Calculated properties

We ran r2SCAN+rVV10 on the etch step *AlF2 + *O + HF(g) + H2O(g) → *AlF2-F + *O-H + H2O(g) (HF splitting its H-F bond over AlF2 and O, with H2O as the proton's relay) on amorphous Al$_{2}$O$_{3}$ with an areal fluorine density of 7.2 atoms/nm² (at a site with one Al that starts bonded to F at 1.65, F at 1.72, O at 1.79 and O at 1.82 Å, 1.11 nm² cell) (remark: one patch of a glass that a learned potential made; one site of one small amorphous model; other bonds change too; the saddle covers only a later part of the step; the surface is metastable, as it has a lower form) and found that its change in zero-point energy from the adsorbed reactant to the transition state is 0.04 eV and its ZPE correction to the transition-state energy relative to the separated reactants is 0.23 eV.
We ran r2SCAN+rVV10 on the reaction Ge2H6(g) → Ge2H5* + H* (dissociative adsorption) at neighbouring atoms of two dimers in one row (bare Si and bare Si) on 2×1-reconstructed clean Si(001) (2.36 nm² cell) and found that its difference in zero-point energy between the transition state and the adsorbed state is -0.05 eV, its zero-point energy correction to the transition-state energy relative to the separated reactants is -0.04 eV, its ZPE correction to the adsorption energy of the unreacted adsorbed state is 0.01 eV and its change in the product's energy relative to the separated reactants on including ZPE is 0.03 eV.
We ran r2SCAN+rVV10 on the reaction O-SiH2(NEt2)* → O-SiH2(NHEt)* + CH2=CH2 (alkene elimination; following O-H* + SiH2(NEt2)2 → O-SiH2(NEt2)* + HNEt2; the grafted Si is bonded to one O of the surface) on hydroxylated α-cristobalite SiO$_{2}$(101) with 4.9 single silanols per nm² (1.63 nm² cell) and found that its zero-point energy correction to the activation energy is -0.15 eV and its ZPE contribution to the reaction energy, taken to the separated products is -0.14 eV.
When the reaction PH3(g) → PH2* + H* (dissociative adsorption) at the two atoms of one dimer (bare Si and bare Si) on clean Si$_{0.5}$Ge$_{0.5}$(001) 2x1 (2.46 nm² cell) is calculated with r2SCAN+rVV10 (remark: one random arrangement of the alloy), the difference in zero-point energy between the transition state and the adsorbed state is -0.10 eV, the zero-point energy correction to the transition-state energy relative to the separated reactants is 0.00 eV, the ZPE correction to the adsorption energy of the unreacted adsorbed state is 0.09 eV and the change in the product's energy relative to the separated reactants on including ZPE is 0.06 eV.
When the reaction O-H* + SiMe3(NMe2) → O-SiMe3* + HNMe2 (first ligand exchange) on beta-Si$_{3}$N$_{4}$ (0001) surface, 6.0 OH/nm² + 6.0 NH/nm² (1.50 nm² cell) is calculated with r2SCAN+rVV10, the difference in zero-point energy between the transition state and the adsorbed state is 0.07 eV, the zero-point energy correction to the transition-state energy relative to the separated reactants is 0.04 eV, the ZPE correction to the adsorption energy of the unreacted adsorbed state is -0.03 eV and the ZPE contribution to the overall reaction energy, with reactants and products both at infinite separation is 0.04 eV.
When the etch step *ReF + *F → ReF2(g) (the Re is an adatom, and takes F from the terrace) on Re(0001) bearing 1.0 terrace F per nm² (1.05 nm² cell) is calculated with r2SCAN+rVV10, the ZPE correction to the activation energy is -0.02 eV.
When the etch step COF2(g) → COF (on 1 Ga and 1 O) + F (on 2 Zn) (COF2 breaking its C-F bond) on unterminated a-InGaZnO$_{4}$ slab (1.16 nm² cell) is calculated with r2SCAN+rVV10 (remark: one patch of a glass that a learned potential made; the path starts from an adduct; the saddle covers only a later part of the step), the change in zero-point energy from the adsorbed reactant to the transition state is -0.02 eV.
When the reaction As (adatom) + P (top layer) → As (top layer) + P (adatom) (an adatom's exchange into the top layer) on clean GaP(110) surface (1.25 nm² cell) is calculated with r2SCAN+rVV10, the zero-point energy correction to the activation energy is -0.01 eV and the zero-point vibrational energy (ZPVE) correction to the reaction energy is 0.00 eV.
When the reaction O-Hf(NEtMe)3* → O-Hf(NEtMe)(NMeCHMe)* + HNEtMe (hydrogen transfer between ligands; following O-H* + Hf(NEtMe)4 → O-Hf(NEtMe)3* + HNEtMe; the grafted Hf is bonded to two O of the surface) on hydroxylated monoclinic HfO$_{2}$(-111) surface with terminal and bridging OH densities of 2.3 and 2.3 nm⁻², respectively (1.31 nm² cell) is calculated with r2SCAN+rVV10, the ΔE$_{ZPE}$ for the forward barrier, measured from the beginning of the path is -0.13 eV and the ZPE contribution to the reaction energy, taken to the separated products is 0.01 eV.
We ran r2SCAN+rVV10 on the reaction Cl* + H* → HCl(g) (recombinative desorption) at the two atoms of one dimer (Ge-Cl and Ge-H) on otherwise bare Ge$_{0.875}$Sn$_{0.125}$(001)-2×1 surface, biaxially strained by −1.9% to match the in-plane lattice of Ge (2.56 nm² cell) (remark: one random arrangement of the alloy) and found that its zero-point energy correction to the activation energy is -0.07 eV and its ZPE contribution to the reaction energy, taken to the separated products is -0.06 eV.
We ran r2SCAN+rVV10 on the ligand transfer O* + SO2Cl2 → O-SO2Cl* + Cl*, which hands Cl to a top Ti atom (originally bonded to 5 O) on clean (101) surface of anatase TiO$_{2}$ (1.55 nm² cell) and found that its ZPVE correction to the activation barrier from the adsorbed state is -0.02 eV, its zero-point energy correction to the transition-state energy, relative to the separated reactants is 0.00 eV, its ZPE correction to the adsorption energy before reaction is 0.02 eV and its zero-point correction to ΔE$_{r}$, infinitely separated reactants to product is 0.04 eV.
When the reaction NH2* + H* → NH3(g) (recombinative desorption) at two neighbouring top atoms (Ga-NH2 and Ga-H) on otherwise H-passivated GaN(0001) slab in which one Sc replaces the nearest like top-layer atom not bonded to the reactive site (H on three top atoms in four, 1.05 nm² cell) is calculated with r2SCAN+rVV10 (remark: the surface rearranged as it relaxed), the zero-point energy correction to the activation energy is -0.07 eV and the ZPE contribution to the reaction energy, taken to the separated products is -0.01 eV.
When the reaction Cl* + H* → HCl(g) (recombinative desorption) at neighbouring atoms of two dimers in one row (Si-Cl and Si-H) on otherwise bare Si(001)-(2×1) with one Sb atom immediately beneath the site (2.36 nm² cell) is calculated with r2SCAN+rVV10 (remark: the saddle may be that of another motion), the zero-point energy correction to the activation energy is -0.05 eV.
When the reaction S-H* + MoO2Cl2 → S-MoO2Cl* + HCl (first ligand exchange) on Ge(100)-(2×1) with one SH and one H per dimer, all SH on the same side of the dimer row (1.28 nm² cell) is calculated with r2SCAN+rVV10, the difference in zero-point energy between the transition state and the adsorbed state is -0.10 eV, the zero-point energy correction to the transition-state energy relative to the separated reactants is -0.06 eV, the ZPE correction to the adsorption energy of the unreacted adsorbed state is 0.04 eV and the ZPE contribution to the overall reaction energy, with reactants and products both at infinite separation is -0.04 eV.
We ran r2SCAN+rVV10 on the reaction CH4(g) + H* → CH3* + H2(g) (exchange with a surface group; the two bonds swap partners) at a surface Si atom at a step's edge on H-covered 4H-SiC(000-1) with bilayer steps (2.62 nm² cell) and found that its difference in zero-point energy between the transition state and the adsorbed state is -0.10 eV, its zero-point energy correction to the transition-state energy relative to the separated reactants is -0.07 eV, its ZPE correction to the adsorption energy of the unreacted adsorbed state is 0.03 eV and its ZPE contribution to the overall reaction energy, with reactants and products both at infinite separation is -0.17 eV.
We ran r2SCAN+rVV10 on the reaction H* + H* → H2(g) (recombinative desorption) at neighbouring atoms of two dimers in one row (Si-H and Si-H) on otherwise bare Si(001)-(2×1) with one Sn atom immediately beneath the site (2.36 nm² cell) and found that its zero-point energy correction to the activation energy is -0.10 eV and its ZPE contribution to the reaction energy, taken to the separated products is -0.16 eV.
We ran r2SCAN+rVV10 on the etch step COF2(g) → COF (on 1 Ga and 1 N) + F (on 1 Ga) (COF2 breaking its C-F bond) on pristine GaN(10-10) (0.99 nm² cell) (remark: the path starts from an adduct; the saddle covers only a later part of the step) and found that its change in zero-point energy from the adsorbed reactant to the transition state is -0.02 eV.
When the reaction AlHMe2 → AlMe2* + H* (dissociative adsorption) on clean Ir(111) (1.02 nm² cell) is calculated with r2SCAN+rVV10 (remark: the saddle covers only a later part of the step; the saddle may be that of another motion), the ΔE$_{ZPE}$ for the forward barrier, measured from the beginning of the path is -0.01 eV and the zero-point energy correction to the transition-state energy relative to the separated reactants is 0.08 eV.
When the ligand transfer F* + AlCl(CH3)2 → Cl* + AlF(CH3)2, which hands Cl to a top Al atom (originally bonded to 5 F) on amorphous AlF3 (1.39 nm² cell) is calculated with r2SCAN+rVV10 (remark: one site of one small amorphous model), the ZPVE correction to the activation barrier from the adsorbed state is -0.02 eV, the zero-point energy correction to the transition-state energy, relative to the separated reactants is 0.03 eV, the ZPE correction to the adsorption energy before reaction is 0.05 eV and the ZPE(separated products) − ZPE(separated reactants) is -0.01 eV.
We ran r2SCAN+rVV10 on the ligand transfer F* + AlCl(CH3)2 → CH3* + AlFCl(CH3), which hands CH3 to a top Ga atom (originally bonded to 5 F) on GaF$_{3}$(01-12) at its fivefold site (2.01 nm² cell) and found that its ZPVE correction to the activation barrier from the adsorbed state is -0.01 eV, its zero-point energy correction to the transition-state energy, relative to the separated reactants is 0.05 eV, its ZPE correction to the adsorption energy before reaction is 0.06 eV and its ZPE(separated products) − ZPE(separated reactants) is 0.03 eV.
When the reaction SiH2Cl2(g) → SiH2Cl* + Cl* (dissociative adsorption) at the two atoms of one dimer (bare Si and bare Si) on Si$_{0.25}$Ge$_{0.75}$(001)-2×1 with co-adsorbed H on surrounding sites (2.51 nm² cell) is calculated with r2SCAN+rVV10 (remark: one random arrangement of the alloy), the difference in zero-point energy between the transition state and the adsorbed state is -0.01 eV, the zero-point energy correction to the transition-state energy relative to the separated reactants is 0.00 eV, the ZPE correction to the adsorption energy of the unreacted adsorbed state is 0.01 eV and the change in the product's energy relative to the separated reactants on including ZPE is 0.02 eV.
We ran r2SCAN+rVV10 on the reaction O-H* + O-ZnEt* → (O)2Zn* + C2H6 (later ligand exchange; following O-H* + ZnEt2 → O-ZnEt* + C2H6; the grafted Zn is bonded to one O and one OH of the surface) on hydroxylated wz-ZnO(0001) with 5.6 bridging OH per nm² (1.08 nm² cell) (remark: the polar slab has an unscreened field) and found that its zero-point energy correction to the activation energy is -0.09 eV.
When the etch step CH3F(g) → CH3 (on 1 Al and 2 Ni) + F (on 1 Al) (CH3F breaking its C-F bond) on bare NiAl(110) (0.92 nm² cell) is calculated with r2SCAN+rVV10, the ZPVE correction to the activation barrier from the adsorbed state is -0.12 eV, the zero-point energy correction to the transition-state energy, relative to the separated reactants is -0.08 eV, the ZPE correction to the adsorption energy before reaction is 0.04 eV and the zero-point correction to ΔE$_{r}$, infinitely separated reactants to product is -0.06 eV.